DFT results

According to r²SCAN, hydrogen at an interstitial site in zircon-type ZrSiO₄ (charge +1, C1 symmetry, local vibrational mode: the 2nd highest of 4, a bend or wag of H across its bond to O) has a harmonic vibrational frequency of 1243 cm-1 and a harmonic vibrational frequency with ¹⁸O substituted for ¹⁶O at an O site 1.00 Å from the defect H atom of 1240 cm-1.
According to rev-vdW-DF2, the band of the antisymmetric N-H stretch of weakly hydrogen-bonded NH2 bonded to Hf and Si (mixed with the N-H stretch of weakly hydrogen-bonded NH bonded to two Si; one mode per cell) at the reacting site after the step N-H* + Hf(NMe2)4 → N-Hf(NMe2)3* + HNMe2 on β-Si3N4(0001) with 6.0 NH2 and 6.0 NH per nm² (1.5 nm² cell) (remark: such values missed their lab check in r2SCAN+rVV10; the product may have lower forms) has a harmonic frequency of 3419 cm-1.